MnCo3PtNi3 in Pmm2, orthorhombic, Fe dopant on a Pt site, 1 in 4 / GGA-PBEsol / lattice constant a 3.507 Å / lattice constant b 3.550 Å / lattice constant c 7.131 Å / mean distance from the doped site to its 12 nearest neighbours 2.479 Å / change in volume per atom -1.294 %
Mg2Si in P-62m, (10-10) surface, 6.1 Å film / GGA-PBEsol / surface energy 1.02 J/m²
Ba3Sr2Ca in Cmmm, orthorhombic / optB88-vdW / density of states within about 0.2 eV of the Fermi level 1.354 states/eV per atom
Ba2S in P4/nmm, tetragonal / r²SCAN / density of states within about 0.4 eV of the Fermi level 0.761 states/eV per atom
Cd2Si2PAs3 in C2, monoclinic, Hg dopant on a Cd site, 1 in 8 / r²SCAN / lattice constant a 12.24 Å / lattice constant b 5.882 Å / lattice constant c 5.843 Å / mean distance from the doped site to its 4 nearest neighbours 2.634 Å / change in volume per atom 0.026 %
SrLaO4(010) surface in Cm, monoclinic, 6.1 Å film / BLYP / theoretical band gap 0.00 eV
SrLa2Mg3Pd6Hg3 in F222, orthorhombic / mBEEF (remark: doubtful: it includes the strain energy of another functional's geometry) / energy of mixing from SrMgPd2Hg and LaMgPd2Hg in the I-4m2 structure 5.689 meV/atom
TaVO5 in Pnma, Cr substituting for V, 1 in 4 / r2SCAN+rVV10 / net spin moment of the cell 1 μB / largest spin moment on one atom 0.768 μB
CrAl3 in P6_3/mmc, hexagonal / LDA / density of states within about 0.2 eV of the Fermi level 0.610 states/eV per atom / spin polarisation near the Fermi level -7.77 % / largest spin moment on one atom 1.889 μB / magnetocrystalline anisotropy (positive for an easy axis) 0.001 meV/atom / magnetocrystalline anisotropy per volume (positive for an easy axis) 0.006 MJ/m³ / orbital moment of the most magnetic element -0.003 μB
Hg2ZnS3 in Cmc2_1, orthorhombic / WC (remark: doubtful: the gap is so narrow that the bands may be inverted) / hole mass (harmonic mean over directions) 0.102 m_e
Pb3S2I2, (110) film, about 12 Å thick (on the ordered crystal's own axes), with Sn for the outermost Pb / GGA-PBEsol / electron affinity 3.82 eV
ordered Hg0.4Zn0.6Te(010) surface in Cm, monoclinic, 8.8 Å film / GGA-PBEsol / theoretical smallest direct gap 1.221 eV